Formula  Space group  Case  Theory  Remark  Result  observed
In3P2As  I-4m2, No. 119  -  r²SCAN+D4  -  elastic constant C13 52.46 GPa; elastic constant C33 94.17 GPa; elastic constant C44 43.31 GPa; Poisson's ratio (Hill average) 0.290; Vickers hardness (empirical estimate) 4.904 GPa; longitudinal speed of sound in a polycrystal 4.662 km/s  -
InAlSb2  P-4m2  +1% uniaxial strain along [100]  mBJ  -  calculated band gap 1.14 eV  -
TiTaN2  P-3m1  -  DFT-PBE  -  elastic Debye temperature 664.9 K  -
MoTa  Pm-3m, No. 221  -  DFT-PBEsol  -  bulk modulus 249 GPa  -
Ga2CCl2  P-3m1, No. 164  -  DFT (LDA)  doubtful: it includes the strain energy of another functional's geometry  formation energy -0.26 eV/atom  -
YNaOS  Pmm2, No. 25  -  DFT-PBEsol  -  volume 22.4 Å³/atom  -
Ta3C2Si  P63/mmc, No. 194  -1.5% isotropic strain within the (0001) plane  DFT-r2SCAN  -  volume 12.7 Å³/atom  -
MnLi2N2  P-3m1, No. 164  uniaxial ε_[1-100] = +1.5%, ε⊥ = 0  DFT-r2SCAN  without LO-TO splitting  highest zone-center phonon 677 cm-1  -
ordered InP0.2As0.8  I-4, No. 82  +2% (001) biaxial strain, out-of-plane dimension fixed  AM05  -  calculated band gap 0.00 eV  -
Nb2TaCN2  C2, No. 5  -  PET-OMat-S (machine-learned potential)  -  volume 11.2 Å³/atom  -
Hf2Co  Fm-3m, No. 225  -  RPBE  -  volume 20.1 Å³/atom  -
cadmium oxide  P4/nmm, No. 129  -  r²SCAN+rVV10  -  lowest optical phonon at the zone centre (negative if imaginary) -232.2 cm⁻¹  -
gupeiite (triiron silicide)  -  -  DFT-PBEsol  -  formation energy -0.39 eV/atom  formation enthalpy -93.8 kJ/mol (298 K)
ordered AlSb0.25As0.75  P-43m, No. 215  -  DFT-r2SCAN  -  electron effective mass 0.20 m_e  -
SnGeTe2  Cm  -1.5% biaxial strain in the (100) plane  DFT-PBEsol  -  energy relative to the unstrained cell 3.681 meV/atom; mean in-plane stress, positive in tension -1.238 GPa  -
Fe3Mn  C2/m, No. 12  under uniaxial strain of +4.5% in the [001] direction  RPBE  -  magnetic moment 0.00 μB/atom  -
YGaLa2O6  R-3, No. 148  -  MACE-MPA-0 (machine-learned potential)  -  formation energy -3.18 eV/atom  -
InNbS4  Cmmm  at 2 GPa  CHGNet 0.3.0 (machine-learned potential)  -  volume 22.5 Å³/atom  -
Sn2MnSr  I4/mmm, No. 139  -  MACE-MPA-0 (machine-learned potential)  not the ground state  formation energy -0.19 eV/atom  -
ferroelectric orthorhombic hafnium oxide  -  -  SCAN  -  electron effective mass 1.97 m_e  -
Ni6CoMn  C2/m, No. 12  -  MEAM (force field)  -  lowest optical phonon at the zone centre (negative if imaginary) 143.0 cm⁻¹  -
SiIn  Fm-3m  -  DFT (LDA)  -  formation energy 0.36 eV/atom  -
GdTh  Pm-3m, No. 221  -  PBEsol+U  not the ground state  magnetic moment 3.75 μB/atom  -
PbSiC2  P3m1  -  DFT-PBE  -  calculated smallest direct gap 0.609 eV  -